Computed values

We ran Boltzmann equation in r²SCAN on AgZnGaS3 [Cm, monoclinic] and found that its share of the lattice thermal conductivity that is tunnelling between modes at 300 K by the Boltzmann equation in r2SCAN is 2.78 %, its ratio of the best direction's lattice thermal conductivity to the worst's at 300 K by the Boltzmann equation in r2SCAN is 1.44, its lattice thermal conductivity in its worst direction at 300 K by the Boltzmann equation in r2SCAN is 2.58 W/(m K), its mean width of the phonons, as a share of their frequency, at 300 K by the Boltzmann equation in r2SCAN is 2.76 % and its mean lattice thermal conductivity at 300 K by the Boltzmann equation in r2SCAN is 3.15 W/(m K).

We ran r²SCAN, with independent particles on CuAu6Zn2 [P42/mnm, tetragonal] and found that its film's extinction coefficient k at 365 nm is 2.29 and its film's refractive index n at 365 nm is 1.60.

We ran r2SCAN on the (010) surface of IrAsS [Pca21] and found that its surface energy is 1.12 J/m2.

When CsSn6Te8 [C2/m, monoclinic] is calculated with r²SCAN+rVV10, from the Fermi surface, the mean plasma frequency is 2.21 eV.